Crystal & Space group & System & Functional & d$_{NN}$(Pd–As) at q = +1 [Å] & Palladium displacement from the lattice site in the +1 charge state [Å] & d$_{NN}$(Pd–As) at q = 0 [Å] & Palladium displacement from the lattice site in the 0 charge state [Å] & d$_{NN}$(Pd–As) at q = -1 [Å] & Palladium displacement from the lattice site in the -1 charge state [Å] \\
\hline
ordered AlSb$_{0.125}$As$_{0.875}$ & F$\bar{4}$3m, #216 & Pd$_{Al}$, ordered alloy, 16e, local environment 3As+1Sb, average bond 2.49 Å & HSE06 hybrid DFT & 2.43 & 0.23 & 2.44 & 0.22 & 2.43 & 0.24 \\